Calculated properties

We ran GGA-PBE on Al2 Ir1 Ta1 in I-4m2 (uniaxial strain ε = -2.4% along [110]) and found that its DOS at the Fermi level is 0.549 states/eV per atom and its average band velocity magnitude at EF is 3.582 10⁵ m/s.
We ran AM05 on CoRuV4 in P4/mmm and found that its DOS at the Fermi level is 1.577 states/eV per atom.
We ran GGA-PBE on Ba1 O6 Ru2 Sr1 in Amm2 (remark: doubtful) and found that its DOS at the Fermi level is 0.642 states/eV per atom, its spin polarization around the Fermi energy is -11.65 % and its highest spin magnetic moment among all atomic sites is 0.254 Bohr magnetons.
We ran r2SCAN meta-GGA on Cd4 S1 Se1 Te2 in P2/m and found that its DOS at the Fermi level is 0.223 states/eV per atom.
We ran GGA-PBE on Cd1 Mo1 Ta2 in Fm-3m (remark: doubtful) and found that its DOS at the Fermi level is 0.183 states/eV per atom and its average band velocity magnitude at EF is 2.256 10⁵ m/s.
When Cr1 N4 Nb3 in Imm2 (-0.5% biaxial strain parallel to (010)) is calculated with r2SCAN meta-GGA, the DOS at the Fermi level is 0.344 states/eV per atom, the strain-induced change in total energy is 1.156 meV atom⁻¹ and the average in-plane stress (σxx + σyy)/2 (tensile > 0) is -3.669 GPa.
When Nb1 Ta5 in P2/m (uniaxial strain ε = +1.2% along [001]) is calculated with GGA-PBEsol, the DOS at the Fermi level is 1.264 states/eV per atom, the strain-induced change in total energy is 1.446 meV atom⁻¹ and the longitudinal stress in uniaxial tension (+) or compression (−) is 2.169 GPa.
When Ge1 Pt1 in F-43m (at 4 GPa) is calculated with DFT-LDA, the DOS at the Fermi level is 0.409 states/eV per atom, the average band velocity magnitude at EF is 9.734 10⁵ m/s, the C11 is 137.8 GPa, the C12 is 145.6 GPa and the C44 is -9.89 GPa.